Computed values

compound; space group; system; theory; distance from the Pb atom to its nearest neighbour, As (charge +1) [Å]; displacement of the Pb atom from the lattice site (charge +1) [Å]; distance from the Pb atom to its nearest neighbour, As (charge 0) [Å]; displacement of the Pb atom from the lattice site (charge 0) [Å]; distance from the Pb atom to its nearest neighbour, As (charge -1) [Å]; displacement of the Pb atom from the lattice site (charge -1) [Å]
cubic InAl3As4; P-43m; Al-site Pb, ordered alloy; HSE06 hybrid DFT; 2.66; 0.01; 2.75; 0.01; 2.82; 0.17